We ran r2SCAN meta-GGA on Y3NiRh in P21/m and found that its density ρ is 6.17 g/cm³, its energy relative to competing phases is 35 meV per atom, its cohesive energy per atom is 5.00 eV/atom and its density of states at the Fermi energy is 0.70 per eV per atom.

We ran r2SCAN meta-GGA on MnCdSb in P4/nmm and found that its K_0 is 54 GPa.

We ran r2SCAN meta-GGA on a (211)-oriented surface of LaIr2Al9 in I41/amd and found that its specific surface energy is 1.23 J/m2.

When CdIn4P4Se in R3m is calculated with the Wannier-Mott model (on r2SCAN's masses and permittivity) (remark: by the Wannier-Mott model), the calculated exciton binding energy E_b accounted for in the optical band gap is 0.01 eV.

When lithium cadmium vanadate (LiCdVO4) in Cmcm (ion: Cu, by: interstitial, directions: 1) is calculated with a search for hops corrected in HSE06 (with a learned potential, which alone relaxed some or all structures), the HSE06-calculated migration energy E_m of Cu_i along the easiest route is 0.33 eV.

When Ca2Ta2O7 in Fd-3m is calculated with an optimally tuned hybrid (PBE-based), the optimally tuned short-range exact-exchange fraction is 31.4 % and the spread of the Wannier function used for tuning is 1.15 Å².

When Ca3In2O6 in Pmc21 is calculated with HSE06 hybrid DFT, the calculated smallest direct gap is 3.81 eV and the calculated fundamental gap including spin–orbit effects is 3.81 eV.

We ran r2SCAN+rVV10 on Bi23WTe24Se24 in P1 and found that its average volume per atom is 31.6 A^3/atom.